Calculated properties

With PBEsol, we obtain for hexagonal GaP (+0.8% biaxial strain in the (10-10) plane) (remark: doubtful) an effective mass of electrons of 0.18 mₑ. Experimentally, unstrained GaP (F-43m) has an electron mass of 0.34 m_e (minimum on [100] axis, liquid-helium temperature).
Calculations on ordered Li3OCl0.5Br0.5 (P4/mmm) (+2% biaxial strain in the (001) plane, other dimensions held) with LDA yield an effective mass of electrons of 0.41 mₑ.
Calculations on Cu7InO4 (C2/m) (+3.6% biaxial strain in the (001) plane, other dimensions held) with PBE (remark: doubtful) yield an effective mass of electrons of 0.55 mₑ.
With PBE, we obtain for Pb4GeSeTe4 (R3m) an effective mass of electrons of 0.12 mₑ.